Calculated properties

PBEsol+DMFT predicts that CsNiS2 (space group Immm) has a highest long-lived on-site d-electron moment in the paramagnetic (PM) phase of 0.086 μB, an instantaneous d-shell moment (maximum over sites) of 1.136 μB and a QP mass enhancement of 1.170. PBEsol+DMFT gives Ta4V2MnFe (space group P4/mmm) a highest long-lived on-site d-electron moment in the paramagnetic (PM) phase of 0.323 μB, an instantaneous d-shell moment (maximum over sites) of 1.861 μB and a QP mass enhancement of 1.283. PBEsol+DMFT predicts that A15 Cr3Si (ε_biax = +1% in the (001) plane) has a highest long-lived on-site d-electron moment in the paramagnetic (PM) phase of 0.135 μB, an instantaneous d-shell moment (maximum over sites) of 1.928 μB and a QP mass enhancement of 1.249. PBEsol+DMFT gives L12 Fe3Pt (+3% [110] uniaxial strain) a highest long-lived on-site d-electron moment in the paramagnetic (PM) phase of 2.329 μB and an instantaneous d-shell moment (maximum over sites) of 2.662 μB. PBEsol+DMFT gives Fe2NiB (space group I-4) (-0.5% uniaxial strain along [001]) a highest long-lived on-site d-electron moment in the paramagnetic (PM) phase of 1.610 μB, an instantaneous d-shell moment (maximum over sites) of 2.281 μB and a QP mass enhancement of 2.901. PBEsol+DMFT gives GeCoSi (space group Pnma) a highest long-lived on-site d-electron moment in the paramagnetic (PM) phase of 0.156 μB, an instantaneous d-shell moment (maximum over sites) of 1.361 μB and a QP mass enhancement of 1.302. PBEsol+DMFT predicts that Zn2SbTi3O8 (space group R-3m) (-1% biaxial strain in the (10-10) plane) has a highest long-lived on-site d-electron moment in the paramagnetic (PM) phase of 0.353 μB, an instantaneous d-shell moment (maximum over sites) of 1.348 μB and a QP mass enhancement of 1.602. PBEsol+DMFT predicts that Zr4Rh4SbAs3 (space group P-43m) (-2.25% [001] uniaxial strain) has a highest long-lived on-site d-electron moment in the paramagnetic (PM) phase of 0.013 μB and an instantaneous d-shell moment (maximum over sites) of 1.186 μB. PBEsol+DMFT predicts that MoCo7 (space group P-6m2) has a highest long-lived on-site d-electron moment in the paramagnetic (PM) phase of 0.657 μB, an instantaneous d-shell moment (maximum over sites) of 1.763 μB and a QP mass enhancement of 1.754. PBEsol+DMFT predicts that La2CoLiC (space group P4/mmm) has a highest long-lived on-site d-electron moment in the paramagnetic (PM) phase of 0.158 μB, an instantaneous d-shell moment (maximum over sites) of 1.516 μB and a QP mass enhancement of 1.137. PBEsol+DMFT gives Co2Au2GaSb (space group P-6m2) a highest long-lived on-site d-electron moment in the paramagnetic (PM) phase of 0.379 μB, an instantaneous d-shell moment (maximum over sites) of 1.423 μB and a QP mass enhancement of 1.563. PBEsol+DMFT predicts that Ag2MnGaSe4 (space group Ama2) has a highest long-lived on-site d-electron moment in the paramagnetic (PM) phase of 4.393 μB and an instantaneous d-shell moment (maximum over sites) of 4.447 μB. PBEsol+DMFT gives Ti2CoPd2Si4 (space group P-3m1) (-0.8% [11-20] uniaxial strain) a highest long-lived on-site d-electron moment in the paramagnetic (PM) phase of 0.176 μB, an instantaneous d-shell moment (maximum over sites) of 1.627 μB and a QP mass enhancement of 1.145. PBEsol+DMFT gives SrCu3Ge4O12 (space group Im-3) (ε_biax = +1% in the (001) plane) a highest long-lived on-site d-electron moment in the paramagnetic (PM) phase of 0.881 μB and an instantaneous d-shell moment (maximum over sites) of 0.949 μB. PBEsol+DMFT gives Sr2Ti2O5 (space group P4/mmm) a highest long-lived on-site d-electron moment in the paramagnetic (PM) phase of 0.185 μB, an instantaneous d-shell moment (maximum over sites) of 1.314 μB and a QP mass enhancement of 1.308. PBEsol+DMFT predicts that CoPd (space group Pnma) has a highest long-lived on-site d-electron moment in the paramagnetic (PM) phase of 1.752 μB and an instantaneous d-shell moment (maximum over sites) of 1.932 μB.